aqueous cleavage of the Si-C bond of Si(OH)3-C≡CH (a cluster model of a low-k film, as made or after a plasma) by HF2⁻, associative attack at 1 molar etchant, with 3 more water molecules included explicitly by ωB97M-V/SMD//B3LYP-D4 (remark: this method missed its lab check) → ΔG(separated reactants → reactant complex) at 25 °C 4.4 kJ/mol, G(TS1) − G(separated reactants) for Si–F formation at 25 °C 46.6 kJ/mol, Gibbs energy change from the separated reactants to the first intermediate (adduct) at 25 °C 23.6 kJ/mol, Gibbs energy of the second transition state relative to the separated reactants (Si-C breaks, 25 °C) 54.1 kJ/mol, Gibbs free energy change at 25 °C from the separated reactants to the second intermediate, with the bond broken and a new group bonded to the central atom 29.4 kJ/mol, ΔG(separated reactants → TS3) at 25 °C with 2 H transfers in TS3 38.8 kJ/mol
gaseous GaOCl, name: chlorooxogallium by CCSD(T)//ωB97X-D3(BJ) (remark: not checked against measurements) → vertical ionization energy 10.53 eV, adiabatic ionization potential 10.29 eV, EA (vertical) 0.76 eV, EA_ad 1.73 eV, vertical electron detachment energy of the anion 2.78 eV
gaseous FeCpCl(CO), name: carbonylchloro(cyclopentadienyl)iron by binary-encounter-Bethe (BEB) theory on Hartree-Fock orbitals with an ωB97M-V threshold (remark: not checked against measurements; Hartree-Fock's electronic state may differ from DFT's; a ground state's spin is unsure) → electron-impact total ionization cross section (TICS) at 8 eV 0.00666 Å², electron-impact total ionization cross section (TICS) at 10 eV 0.259 Å², electron-impact total ionization cross section (TICS) at 12 eV 1.09 Å², electron-impact total ionization cross section (TICS) at 15 eV 2.83 Å², electron-impact total ionization cross section (TICS) at 20 eV 6.23 Å², electron-impact total ionization cross section (TICS) at 30 eV 11.8 Å²
gas-phase ion-pair formation e⁻ + SnMe3(tBu) → SnMe2(tBu)⁺ + CH3⁻ + e⁻ by PBE0-D3(BJ)//ωB97X-D3(BJ) (remark: not checked against measurements) → thermochemical threshold at 0 K 9.08 eV
methylated amorphous SiO2 (a model of SiOCH), with 2.8 Si-CH3 and 1.4 OH per nm², reaction CHO2* + H2 → HCOOH + H* at a full inhibitor layer of HCOOH (bound by HCOOH + OH* → CHO2* + H2O; 1.4 per nm²), 1.45 nm² cell by ωB97M-V//r2SCAN+rVV10 (remark: r2SCAN+rVV10 missed its lab check on layers' densities and losses; one patch of a glass that a learned potential made; the slab may have a lower form) → activation barrier from the adsorbed state 2.03 eV, transition-state energy relative to the separated reactants 1.94 eV, reaction energy with the products still adsorbed, referenced to the separated reactants 0.68 eV, reaction energy between isolated reactants and isolated products 1.02 eV, energy required to desorb the gaseous product 0.34 eV
bare W(110) vs. methylated amorphous SiO2 standing in for SiOCH, σ(Si-CH3) = 2.8 nm⁻², σ(OH) = 1.4 nm⁻², initial uptake of tetrakis(dimethylamido)hafnium after the inhibitor (dimethylamino)trimethylsilane (100 Pa; a full layer wherever it stays), partial pressure of the precursor: 10 Pa by transition-state theory on rev-vdW-DF2//r2SCAN+rVV10 (no better than guessing on published processes) (remark: this method missed its lab check on sticking probabilities; first steps on ideal surfaces, not a film's selectivity; one patch of a glass that a learned potential made; the slab may have a lower form; this approach missed its lab check on selectivity; uptake on SiOCH is rough; uptake on W(110) may be too high) → lg of the substrate-to-substrate uptake rate ratio, W(110) divided by SiOCH, T = 150 °C -5.6, lg of the substrate-to-substrate uptake rate ratio, W(110) divided by SiOCH, T = 250 °C -4.8, lg of the substrate-to-substrate uptake rate ratio, W(110) divided by SiOCH, T = 350 °C -4.2
IrSi in Pnma, free-standing 0.42 nm thick (101) film, 6 atomic layers, both faces Ir-terminated and cut 0.21 Å above the next Si layer, 300 K, current along [010] by PBEsol + non-self-consistent spin-orbit coupling on rescaled r2SCAN geometries (remark: not checked against measurements; partly reconstructed from the ideal cut) → conductance per unit width in the ballistic limit (Fermi energy shifted by -0.2 eV) 3.38 G₀/nm, conductance per unit width in the ballistic limit (Fermi energy shifted by -0.1 eV) 3.09 G₀/nm, conductance per unit width in the ballistic limit (Fermi energy shifted by +0.1 eV) 2.49 G₀/nm, conductance per unit width in the ballistic limit (Fermi energy shifted by +0.2 eV) 2.29 G₀/nm
rock-salt MgO supercell with 1 of its 16 Mg atoms replaced by Be, film orientation: (001), biaxial strain: 0%, space group: R3m, axes: pseudocubic with a ≤ b, single domain, fixed strain, 0 K by r2SCAN+rVV10 with PBEsol's Born charges and ε∞ (remark: this method missed its lab check; r2SCAN+rVV10 misses the rise in permittivity seen in real (Be,Mg)O films) → minimum principal static relative permittivity 9.60, middle eigenvalue of the static dielectric tensor 9.60, largest eigenvalue of the static dielectric tensor 10.2
initially unpassivated copper (110) surface with fluorine adsorbed to an areal density of 2.8 atoms/nm², removal of one surface atom as Cu(g), cell area 0.72 nm² by r2SCAN+rVV10 (remark: not checked against measurements; an upper bound) → energy of removal at the most favourable site found, using surface ligands where any are needed 4.63 eV
clean m-HfO2(-111), surface Hf atom (bonded to 6 O, and to O of the adsorbate; 1.1 Å below the adsorbate-free surface's top heavy atom) beside the adsorbed product of the step MoO2Cl2 → MoO2Cl* + Cl*, areal coverage of 0.76 per square nanometer by r2SCAN on r2SCAN+rVV10 geometries (remark: the product may have lower forms) → ground-state partial charge on Hf from Bader analysis 2.64 e, Bader charge on Hf in the core-hole state, including the charge of the hole 2.79 e
hydroxylated alpha-Al2O3 (0001) surface with 15.3 bridging OH groups per square nanometre, reaction O-H* + WCl5 → O-WCl4* + HCl (first ligand exchange), surface supercell of 1.37 nm² by HSE06-D3(BJ)//r2SCAN+rVV10 (remark: r2SCAN+rVV10 missed its lab check on barriers; the saddle covers only part of the step) → activation energy from the adsorbed state 0.16 eV, transition-state energy relative to the separated reactants -1.62 eV, overall barrier height, largest energy difference between any state and a later, higher one, counting desorption 0.83 eV
a-In-Ga-Zn-O (In:Ga:Zn = 2:1:3) containing an F_i defect, charge -1, as a fluoride ion, with F bonded to Zn at 2.02 Å, In at 2.14 Å, Zn at 2.40 Å by r2SCAN (remark: a learned potential made the glass) → highest harmonic LVM wavenumber of the defect in a rigid host 383 1/cm, net Bader charge of that fluorine atom -0.79 e
tetragonal (P42/nmc) HfO2 with Y on 6.25% of the cation sites and Nb on 6.25% of the cation sites, clamped to the polar phase's (001) plane at -2% biaxial strain, in its own lowest orientation, one quasi-random Hf28Y2Nb2O64 cell by PBEsol (remark: the same calculation in r2SCAN+rVV10 missed its lab check; the tetragonal cell is distorted, and is tetragonal only on average) → average low-frequency dielectric constant at constant strain 39.0, zero-frequency relative permittivity along the film normal at constant strain, with the tetrad axis parallel to the normal 20.0, smallest principal value of εr^S (static) 19.6, median principal value of the static relative permittivity tensor, constant strain 34.4, largest principal static relative permittivity ε^S 63.0
bare (0001)-oriented cobalt surface, C atom (bonded to H and 2 O) of intact adsorbed HCOOH, areal coverage of 1.19 per square nanometer by PBEsol ΔSCF on r2SCAN+rVV10 geometries → BE(C 1s) relative to the Fermi edge with single-line experimental calibration 287.34 eV
(0001)-oriented wurtzite GaN between shorted (111)-oriented silver electrodes, ferroelectric: 8 cation layers, single domain, electrodes: FCC Ag strained to the ferroelectric, interfaces: abrupt by HSE06 band edges on the r2SCAN+rVV10 line-up (remark: this method missed its lab check; in GaN, electron barriers came out too high and hole barriers too low) → n-type Schottky barrier with polarisation pointing away from the interface 2.24 eV, electron Schottky barrier height with polarization pointing toward the interface 1.37 eV, p-type Schottky barrier with polarisation pointing away from the interface 1.04 eV, Schottky barrier for holes ΦBp (P toward the contact) 1.91 eV
the gas-phase ion-pair formation e⁻ + MgH(NMe2) → Mg(NMe2)⁺ + H⁻ + e⁻ by ωB97M-V//ωB97X-D3(BJ) (remark: not checked against measurements; a ground state's spin is unsure) → thermochemical threshold at 0 K 9.16 eV